Computed values

r2SCAN meta-GGA run on tetragonal Ge₅S₄Te (I4̄m2) finished: energy of formation = 0.10 eV per atom
r2SCAN meta-GGA run on orthorhombic Cs₂Sn₂Br₂Cl₃I (Amm2) finished: energy of formation = -1.51 eV per atom
PET-MAD-S 1.6 (machine-learned potential) run on rhombohedral SrCaS₂ (R3̄m) finished: energy of formation = -2.49 eV per atom
r2SCAN meta-GGA run on monoclinic MgMoS₄ (P2/c) finished: energy of formation = -0.75 eV per atom
HSE06 hybrid DFT run on orthorhombic HfNbNiSi₃ (Amm2) finished: energy of formation = -0.49 eV per atom
r2SCAN meta-GGA run on tetragonal Fr₂AsOCl₄F (I4mm) finished: energy of formation = -1.61 eV per atom
revTPSS run on rhombohedral Y₆NbO₁₂ (R3̄) (remark: doubtful: it includes the strain energy of another functional's geometry) finished: energy of formation = -3.37 eV per atom
SCAN run on monoclinic MgCu₂SiSTe₃ (Cm) (remark: doubtful: it includes the strain energy of another functional's geometry) finished: energy of formation = -0.41 eV per atom
DFT (PBEsol) run on tetragonal K₂CdSnO₄ (I4̄) finished: energy of formation = -1.48 eV per atom
MS0 run on InAl4N5 (R3m) finished: energy of formation = -1.14 eV per atom
HSE06 hybrid DFT run on orthorhombic BaCuO₂ (Cmcm) (remark: doubtful: it includes the strain energy of another functional's geometry) finished: energy of formation = -1.69 eV per atom
revTPSS run on orthorhombic VWCuPt (Pmmm) finished: energy of formation = -0.06 eV per atom
optPBE-vdW run on orthorhombic ZrVW₂N₂ (Amm2) finished: energy of formation = -0.58 eV per atom
DFT (PBEsol) run on orthorhombic Mg₃Hf₂ZrIr₃Al₃ (Imm2) finished: energy of formation = -0.63 eV per atom
HSE06+D3(BJ) run on monoclinic In₃TeS₂ (C2/m) finished: energy of formation = -0.58 eV per atom
r²SCAN+D3(BJ) run on monoclinic Lu₄Te₅S (Pm) (remark: doubtful: it includes the strain energy of another functional's geometry) finished: energy of formation = -1.66 eV per atom
HSE06 hybrid DFT run on ZrTiZn2Si4 (P4mm) finished: energy of formation = -0.41 eV per atom
RPA@r²SCAN run on tetragonal Zr₂AgZn (P4/mmm) finished: energy of formation = -0.13 eV per atom
r²SCAN+rVV10 run on hexagonal ReTe₂ (P6̄m2) finished: energy of formation = 0.19 eV per atom
r2SCAN meta-GGA run on orthorhombic BIn₃N₃P (Amm2) finished: energy of formation = -0.10 eV per atom
HSE06 hybrid DFT run on CaZn2WO6 (R3) finished: energy of formation = -2.11 eV per atom
DFT (PBEsol) run on rhombohedral SrCu₃ (R3̄m) finished: energy of formation = -0.04 eV per atom
optB86b-vdW run on rhombohedral In₅Ga₂As₃Sb₄ (R3m) (remark: doubtful: it includes the strain energy of another functional's geometry) finished: energy of formation = -0.09 eV per atom
SCAN+rVV10 run on tetragonal AgSbSn₂ (P4/mmm) (remark: doubtful: it includes the strain energy of another functional's geometry) finished: energy of formation = 0.19 eV per atom